Computed values

Calculations on WSiC2 in P63mc with PBE yield a unit-cell parameter a of 3.107 Å and a unit-cell parameter c of 11.28 Å.